Formula	Symmetry	System	Method	Remark	Result
ZrSi2	Cmcm, no. 63	random distribution of zirconium vacancies, 11.8 defects per 100 lattice sites, i.e. 35% of the Zr sublattice	PBEsol	many defects may have changed form on relaxing; a cell changed shape, which a film might not allow	r.m.s. atomic displacement √⟨u²⟩ relative to the lattice sites 0.33 Å; largest principal strain against the perfect crystal at equal volume (in any cell, uncertain by up to 2 points) 3.5 %
Ca3Tl5	Cmcm, no. 63	crystal structure from r2SCAN, cell edges b, a, c in order of increasing length	r²SCAN + Boltzmann transport with a constant mean free path	this method missed its lab check; the bands' parts of the mean Hall coefficient nearly cancel, so unequal scattering could change even its sign	effective carrier density derived from the magnitude of the averaged Hall coefficient at 295 K 4.24 ×10²² cm⁻³; μH/λ at 295 K (mean free path λ in nm) 0.558 cm²/Vs
Ca-substituted polar orthorhombic ZrO2 with Ca on 3.12% of cation sites and 1.56% of the O sites vacant to compensate it	-	biaxially strained (+2%) (001) film, one Zr31CaO63 special quasi-random supercell, monodomain state, direction 1 the long axis and direction 3 the polar axis, with P measured from fluorite	PBEsol	not checked against measurements	piezoelectric stress coefficient e33 -2.00 C/m2; piezoelectric stress coefficient e31 -2.61 C/m2; piezoelectric stress coefficient e32 -2.06 C/m2; piezoelectric stress coefficient e15 -0.52 C/m2; piezoelectric stress coefficient e24 0.56 C/m2
low quartz (SiO2)	-	F_i, charge -1, atom: O with 2 Si at 1.58 to 1.73 Å, 3.4 Å from the defect	r²SCAN	-	O Bader charge q (ground state) -1.60 e; shift in the QTAIM atomic charge of O from its value in the defect-free crystal 0.02 e
single Pt_Si defect in the first atomic layer of Co/Si-terminated CoSi(100)	-	-	BEEF-vdW on rescaled rev-vdW-DF2 geometries	the same calculation in rev-vdW-DF2 missed its lab check on pure metals; the clean slab may be magnetic	Pt_Si defect formation energy with chemical potentials from solid Pt and solid Si 1.26 eV
N_i in an m-HfO2(010) stack with TiN(001) electrodes on both sides	-	interface 1, 2.1 Å from the electrode's surface plane, 9.4×10¹³ /cm²	r²SCAN	one site in one model; the defect moves or rebonds away from this site	number of electrons transferred from the defect to the electrode (Bader) -1.39; closest-neighbor bond length of the N atom, to Ti 2.09 Å; QTAIM atomic charge of N -1.81 e
gas-phase reaction SiF3(NiPr2) → SiF3(NHiPr) + propene	-	-	r²SCAN-D4//PBE0-D3(BJ)	not checked against measurements	enthalpy of activation at 298 K (one step) 258.1 kJ mol⁻¹
isolated system of one neutral hydrogen atom and one neutral mercury atom	-	lowest state found, impact parameter b = 0, vs. Ecm	scalar-relativistic LDA	not checked against measurements	distance of closest approach at 1000 eV 0.2278 Å; distance of closest approach at 3000 eV 0.1327 Å
hydroxylated α-Al2O3(0001) surface (15.3 bridging OH nm⁻²)	-	reaction O-H* + MgCp2 → O-Mg(C5H5)* + CpH (first ligand exchange), 1.37 nm² supercell	r²SCAN+rVV10	-	zero-point correction to Ea from the adsorbed state 0.01 eV; zero-point vibrational contribution to the energy of the activated complex, relative to the separated reactants -0.02 eV; zero-point vibrational energy (ZPVE) correction to the adsorption energy of the reactant before it reacts -0.03 eV; zero-point energy correction to the reaction energy from the separated reactants to the separated products -0.06 eV
aqueous cleavage of the Si-Si bond of SiF-Si at a corner of a ten-atom cage cut from silicon and capped with H, as on a (111) face (a cluster model of silicon) by water	-	alternative associative route rather than the lowest found, in neat water with 3 additional explicit waters	ωB97M-V/C-PCM//B3LYP-D4	this method missed its lab check; rough, as a constrained structure stands in for a saddle	Gibbs free energy of activation ΔG‡ at 25 °C for the greatest climb from the reactants or any previously reached minimum 126.9 kJ mol⁻¹
amorphous InGaZnO4 with a low mass density of 4.75 g cm⁻³	-	Zn atom (bonded to 4 O; 3.74 Å from the defect) at interstitial H (charge -1; as a hydroxyl; nearest metals Ga at 2.4 Å, Zn at 2.6 Å, In at 2.8 Å, Zn at 3.3 Å and Zn at 3.4 Å)	LAK on r²SCAN geometries	such values missed their lab check; a learned potential made the glass; metals trap two of the electrons, and in HSE06 such forms are almost never as stable as charge +1; includes a lasting rearrangement of the glass	⁶⁷Zn C_Q -9.7 MHz
β-Si3N4	-	Hg_Si, N↑ − N↓ equivalent to 1 μB at q = -1 and 0 μB at q = -2	DD-r²SCAN	such values missed their lab check	vertical PL energy, conduction band electron captured by the defect at q = -1 4.24 eV; vertical absorption energy for exciting an electron from the defect at charge -2 to the conduction band 5.48 eV; vertical PL energy, valence band hole captured by the defect at q = -2 1.47 eV; vertical optical ionization energy, hole to the valence band, initial charge state -1 2.71 eV